With HSE06, we obtain for a Si substitutional on Ga (Si_Ga) in As1 Ga1 (in the q = +1 charge state) a distance from Si to As (the 4 nearest As) of 2.40 Å and a stretching force constant between Si and As (the 4 nearest As) of 6.6 eV/Å².